Mo((CH3)3CN)(N(CH3)2)2 adsorbed on Si-terminated hexagonal MoSi2(10-11) | rev-vdW-DF2 | shortest bond from adsorbate Mo to surface Si: 2.46 Å | shortest bond from adsorbate Mo to surface Mo: 3.23 Å | shortest bond from adsorbate N to surface Si: 1.75 Å | longest C-C bond length within the adsorbate: 1.54 Å | longest Mo-N bond length within the adsorbate: 2.38 Å | longest C-N bond length within the adsorbate: 1.49 Å